Computed values

formula  case  functional  remark  EB(Hf 4f7/2) (adsorbate-free surface E_vac = 0, calibrated to one experimental line) [eV]
hydroxyl-covered monoclinic HfO2(001) with a bridging OH density of 7.6 × 10¹⁴ cm⁻²  surface Hf atom (bonded to 6 O, and to Cl of the adsorbate; 1.1 Å below the adsorbate-free surface's top heavy atom) beside the adsorbed product of the step O-H* + HfCl4 → O-HfCl3* + HCl, coverage 0.95 per nm²  PBEsol ΔSCF on r2SCAN+rVV10 geometries  its lab check passed, but had no case like this; its calibration, in a metal, may not carry over; the product may have lower forms; less sure for a transition metal in a compound  20.97
(101) face of alpha-cristobalite SiO2 carrying 4.9 hydroxyls per square nanometre as single silanols  Hf atom (in C8H12HfNO2; bonded to N, 2 O and 5 C, and to O of the surface) of the adsorbed product of the step O-Hf(C5H5)(NMe2)2* + HCOOH → O-Hf(C5H5)(NMe2)(O2CH)* + HNMe2 (earlier: HfCp(NMe2)3 binds at O-H and loses NMe2 as HNMe2), coverage 0.61 per nm²  r2SCAN ΔSCF on r2SCAN+rVV10 geometries  its lab check passed, but had no case like this; its calibration, in a metal, may not carry over; the product may have lower forms; less sure for a transition metal in a compound  21.68